DFT results

ZrPtS4 (space group P2/m)
functional: GW (G0W0 from PBE)
calculated energy gap: 1.4 eV